Q: What does LDA give for GaNi$_6$Si [P4/mmm, tetragonal] (-1% strain applied along the [110] axis)?
A: The near-Fermi-level density of states (DOS, window half-width ≈ 0.2 eV) is 0.923 states/eV per atom, the total energy per atom referenced to zero strain is 0.960 meV per atom and the uniaxial stress σ (positive in tension) is -2.972 GPa.

Q: What does r2SCAN+rVV10 give for ordered GeS$_{0.25}$Te$_{0.75}$ [Pm, monoclinic] ((010)-plane biaxial strain: +4.5%, cell clamped out of plane)?
A: The nearest-neighbor distance averaged over all atoms is 2.658 Å, the shortest S nearest-neighbour distance is 2.406 Å and the distance from S to its farthest first-shell neighbor is 2.544 Å.